Calculated properties

Task: estimate the HISS result for a Pb(Ga) center in β-Ga2O3 (C2/m, no. 12) (on the Ga site with 6 O neighbours at a mean 2.00 Å, net spin 0 μB at charge +1 and 1 μB at charge 0) (remark: one charge is never the lowest (negative U); from an extrapolated curve; such values missed their lab check).
Answer: reorganisation energy λ for q = 0, starting at the q = +1 equilibrium geometry 1.34 eV and SHR in charge state 0, from the geometry of charge state +1 32

Q: What does r2SCAN+rVV10 give for the band of the symmetric Si-C stretch of CH3 bonded to Si (one mode per cell) at the reacting site after the step SiMe3(NMe2) → SiMe3* + NMe2* on bare GaN(10-10) (1.0 nm² cell) (remark: the product may have lower forms)?
A: The average length of the stretching bonds is 1.893 Å and the interatomic force constant along the bond axis, from the Cartesian Hessian is 13.0 eV/Å².

Q: What does rev-vdW-DF2 give for the reaction Zr(CH3)2* → Zr(CH2)(CH3)* + H* on Al-terminated D023-ZrAl3(110) (remark: this method missed its lab check; the barrier may be too low, as DFT didn't follow the whole path)?
A: The activation barrier relative to the adsorbed reactant is 0.91 eV.

Task: estimate the DFT (PBEsol) result for the (C(B)–Si(B)) defect complex in h-BN (at the measured lattice, charge 0, C1 symmetry).
Answer: shortest C–N bond length at the defect 1.327 Å

Task: estimate the r2SCAN meta-GGA result for a C(i) center in zinc-blende GaAs (F-43m, no. 216) (charge +1, C2v symmetry).
Answer: d(C–Ga) at the defect (64-atom host supercell, 1 k-point) 1.889 Å and total spin moment m_spin 1 μB

Q: What does PBEsol ΔSCF on HSE06 geometries give for an O atom (bonded to 2 Si at 1.63 to 1.66 Å with an angle of 118°; 5.2 Å from the defect's centre; 1.2 Å into the amorphous SiO2 from the interface) at an O vacancy (charge 0; 2.5 Å into the monoclinic HfO2 from the interface) in a stack of m-phase HfO2(001) on an amorphous SiO2 layer (remark: atoms' shifts narrowly missed their lab check; one small model of the interface)?
A: The ΔEB(O 1s) relative to the same atom in the defect-free system is -0.04 eV, the O 1s chemical shift due to initial-state effects, relative to the same atom in the defect-free system is -0.04 eV and the final-state term of ΔEB(O 1s) relative to the same atom in the defect-free model is 0.00 eV.

Task: estimate the transition-state theory with Eckart tunneling on CCSD(T)//ωB97X-D3(BJ) result for the gas-phase proton-transfer reaction Pt(CH3)(OH)(CO)2 + H2O → Pt(OH)2(CO)2 + CH4 (remark: the same calculation in ωB97M-V missed its lab check on rates; its basis overbinds saddles with such heavy atoms, so the barrier is probably too low).
Answer: log₁₀[k∞(100 °C)/(cm³ molec⁻¹ s⁻¹)] -42.8, log₁₀[k∞(200 °C)/(cm³ molec⁻¹ s⁻¹)] -36.9, log₁₀[k∞(300 °C)/(cm³ molec⁻¹ s⁻¹)] -32.8 and log₁₀[k∞(400 °C)/(cm³ molec⁻¹ s⁻¹)] -29.9

Task: estimate the transition-state theory with Eckart tunneling on PW6B95-D3(BJ)//ωB97X-D3(BJ) result for the gas-phase protolysis MoH2Cp2 + CH3CH(CH3)OH → MoH(CH3CH(CH3)O)Cp2 + H2 (remark: the same calculation in ωB97M-V missed its lab check on rates).
Answer: log₁₀[k∞(100 °C)/(cm³ molec⁻¹ s⁻¹)] -45.6, log₁₀[k∞(200 °C)/(cm³ molec⁻¹ s⁻¹)] -39.3, log₁₀[k∞(300 °C)/(cm³ molec⁻¹ s⁻¹)] -35.0 and log₁₀[k∞(400 °C)/(cm³ molec⁻¹ s⁻¹)] -32.0

Q: What does optB88-vdW//rev-vdW-DF2 give for the reaction 5 Ti(CH3CH(CH3)O)4(g) + 6 Si2Cl6(g) → Ti5Si3(s) + 9 SiCl4(g) + 20 CH3C(CH3)O(g) + 10 H2(g) (remark: this method missed its lab check, putting depositions too far uphill)?
A: The electronic reaction energy ΔEr is 31.10 eV, the reaction free energy ΔG(T = 200 °C, pi = 1 bar for each gas) is 7.21 eV, the reaction free energy ΔG(T = 300 °C, pi = 1 bar for each gas) is 3.01 eV and the reaction free energy ΔG(T = 400 °C, pi = 1 bar for each gas) is -1.17 eV.

Q: What does HSE06 ΔSCF on r2SCAN+rVV10 geometries give for a C atom (in C5H13O2Si; bonded to 3 H and O; one of 2 alike) of the adsorbed product of the step O-H* + Si(nPr)(OMe)3 → O-Si(nPr)(OMe)2* + MeOH on low-cristobalite SiO2 (101) facet terminated by single silanols at 4.9/nm² (coverage 0.61 per nm²) (remark: not checked against measurements; the product may have lower forms)?
A: The core-level C 1s binding-energy shift (relative to C bonded to 3 H and O in gaseous Si(nPr)(OMe)3, a mean over 3 such atoms) is 0.13 eV.

Q: What does DD-PBE0 on HSE06 geometries give for Ge on Y's site next to a vacancy of Y in cubic Y2O3 (Ia-3) (charge -1, spin 1/2, on the Y site with 6 O at a mean 2.28 Å and the Y site with 6 O at a mean 2.28 Å, about C1 symmetry) (remark: this charge is never the stable one)?
A: The summed spin population Σρ(Ge) is 0.00 electrons, the summed spin population Σρ(O) is 1.02 electrons and the summed spin population Σρ(Y) is -0.02 electrons.

Task: estimate the RPBE//rev-vdW-DF2 result for the reaction SiH(CH3)3* → Si(CH3)3* + H* on Ir(111) precovered with 1.9 hfac per nm² (1.61 nm² cell, hfac: hexafluoroacetylacetonate) (remark: any barrier to entering the layer is left out).
Answer: ETS relative to the gas-phase reactant 1.90 eV

Task: estimate the HSE06 on r2SCAN geometries result for a Ga atom (bonded to 4 O; 3.55 Å from the defect) at interstitial H (charge +1; as a hydroxyl; nearest metals In at 2.4 Å, Zn at 2.5 Å, In at 2.6 Å, In at 2.7 Å and In at 3.0 Å) in In-Ga-Zn oxide (amorphous, 5:1:6 metal atomic ratio) (remark: such values missed their lab check; a learned potential made the glass; the sign means little, as η is near 1).
Answer: gallium-71 quadrupolar coupling C_Q 15.8 MHz

Q: What does RPBE on r2SCAN geometries give for dissolved Rh in Cu (Fm-3m) (remark: the same calculation in r2SCAN missed its lab check on differences between solutes)?
A: The equilibrium activation energy for diffusion by the vacancy mechanism, relative to its most stable site is 2.09 eV.

Task: estimate the BEEF-vdW on rev-vdW-DF2 geometries result for an ordered monolayer of the carboxylic acid C13H10O2 (R-COOH → RCOO* + ½ H2, R = biphenyl-4-yl) on clean silver (111) surface (remark: this kind of calculation missed its lab check).
Answer: SAM packing density with the lowest energy per adsorbate (3.47 vs 3.97 vs 4.63) 4.63 molecules/nm²

Q: What does ωB97M-V/C-PCM//B3LYP-D4 give for the aqueous cleavage of the Si-Si bond of Si(SiH3)F2-SiH3 (a cluster model of silicon) by HF2⁻ (1 further explicit water, etchant at 1 mol/L, associative path) (remark: this method missed its lab check; with so few waters the barrier may be far off)?
A: The ΔG‡(25 °C, largest rise from reactants or any earlier minimum) is 54.2 kJ/mol and the common logarithm of the transition-state theory (TST) rate per bond per second in 1 molar etchant at 25 °C is 3.3.

Q: What does HSE06 ΔSCF on r2SCAN+rVV10 geometries give for a surface Al atom (bonded to 3 N, and to C of the adsorbate; 0.2 Å above the adsorbate-free surface's top heavy atom) beside reacted hexafluorobutadiene (split into 3 × F (on Al) and C4F3 (on Al and N)) on bare AlN (10-10) substrate (coverage 1.08 per nm²) (remark: its lab check passed, but had no case like this; other products may be lower)?
A: The Al 2p3/2 CLS relative to the substrate component is 0.42 eV.

Task: estimate the RPBE result for Ag diffusion along the fcc Rh Σ3[1-10](112) STGB (remark: the same calculation in r2SCAN missed its lab check).
Answer: relative stability of substitutional Ag (energy above the lowest-energy Ag state there) 0.00 eV, relative stability of the Ag_Rh–V_Rh pair (energy above the most stable Ag state there) 1.05 eV and energy of interstitial or interstitialcy Ag above the most favourable Ag configuration there 2.48 eV

Task: estimate the PBEsol on rescaled r2SCAN geometries result for the H-P pair (interstitial H and P on Mo's site) in Mo (Im-3m) (108-site supercell, 4.21 Å apart, sharing 1 host neighbour, H beside 4 Mo) (remark: not checked against measurements; may not be converged with the k-mesh).
Answer: E_bind (> 0 attractive, < 0 repulsive) 0.042 eV

Task: estimate the r2SCAN+rVV10 result for the reaction Si-O + HCl → Si-Cl + H-O of one molecule with one Si-O bond in Hf2Si2O5N2 (amorphous) (at one 1.6 Å bond picked for a low transition state and for a low product, with the attacked Si bonded to 3 O and 1 N, and the leaving O to 1 Si and 1 Hf at an angle of 137° to the bond, with the molecule beside it, before it reacts) (remark: a learned potential made the glass).
Answer: interatomic distance from the attacked Si center to the leaving-group O 1.60 Å, internuclear distance r between the attacked silicon and the chlorine of the attacking molecule 3.12 Å, distance of the transferred hydrogen atom from the molecule's chlorine atom 1.30 Å and leaving O–transferred H separation 2.79 Å

Q: What does DFT (PBEsol) give for He interstitial at the 60° 1/2⟨110⟩ dislocation in Au (Fm-3m, no. 225) (Burgers vector 1/2⟨110⟩, line along ⟨110⟩, glide plane (111), one defect per 8.7 Å of line)?
A: The shortest interatomic distance to He at the core is 2.19 Å, the net charge of He at the dislocation core from Löwdin population analysis is 0.03 e, the separation between the most favourable binding site and the centre of the dislocation core is 3.0 Å and the excess Voronoi volume of its most stable site in the clean dislocation core is 2.9 %.

Task: estimate the harmonic transition-state theory on r2SCAN+rVV10//rev-vdW-DF2 result for the reaction RuCl2(CO)3* → RuCl2(CO)2* + CO* on Ru/Si-terminated CsCl-type RuSi(110) precovered with 6.2 CH3 per nm² (0.97 nm² cell) (remark: the same calculation in rev-vdW-DF2 missed its lab check on clean surfaces' barriers; the surface itself rearranges; the layer rearranges into a higher form than its reference, and a lower one may exist; may be too fast, as any rise to the separated fragments isn't counted).
Answer: log10 of the reactive sticking probability at 300 °C, assuming no blocking by the layer 0.0

Q: What does r2SCAN meta-GGA give for Pca2₁ HfO2 with Sc on 6.25% and V on 6.25% of the cation sites (stress-free, one quasi-random Hf28Sc2V2O64 cell)?
A: The mean static dielectric constant at fixed strain is 27.8, the low-frequency dielectric constant along [100], the long axis, at constant strain is 22.5, the constant-strain static dielectric constant, b-axis component is 30.4 and the εc at fixed strain (static, polar axis) is 30.6.

Q: What does r2SCAN+rVV10 give for the reaction O-Zr(NMe2)3* + O → O-Zr(NMe2)2(NMeCH2)* + OH (hydrogen abstraction by a radical; following O-H* + Zr(NMe2)4 → O-Zr(NMe2)3* + HNMe2; the grafted Zr is bonded to two O of the surface) on hydroxylated monoclinic ZrO2(-111), with 4.5 bridging OH per nm² (1.33 nm² cell)?
A: The Δμ⊥ per cell after the step vs. the surface before it (positive outward, any gas product removed) is -0.06 e Å.